Simulation summary

compound	space group	system	method	remark	result
LaAsO3	P21/m	-	HSE	-	net magnetic moment μ 0.00 μB/atom
Cu3Te2Se	Imm2	-	r2SCAN+rVV10	-	shear modulus G 9 GPa; modulus of elasticity 26 GPa
Ca3Pt2	R-3	-	r²SCAN	-	ρ_calc 6.78 g cm⁻³; energy relative to competing phases -17 meV/atom; cohesive energy (E_coh) 4.43 eV atom⁻¹; total density of states (TDOS) at EF 0.38 per eV per atom
CaB2C6	P6/mmm	-	HSE	-	net magnetic moment μ 0.00 μB/atom
Sr2GdTaO6	P21/c	-	r²SCAN	the magnetic order is undecided	maximum local magnetic moment 6.84 Bohr magnetons; magnetization 0.57 T; energetic preference for ferromagnetism over the lowest-lying alternative ordering 0.0 meV per magnetic atom
lanthanum zirconium oxide pyrochlore	-	face: (1 1 1)	r²SCAN	with most of the surface rearranged	proportion of the equilibrium crystal habit covered by {111} faces 0.0 %
Y8C3O2	C2/m	(110) surface	r2SCAN+rVV10	-	specific surface energy 1.32 J/m2
K2Rb2OCl2	I4/mmm	-	r2SCAN+rVV10	-	ρ_calc 2.65 g cm⁻³; energy relative to competing phases 23 meV/atom; cohesive energy (E_coh) 3.08 eV atom⁻¹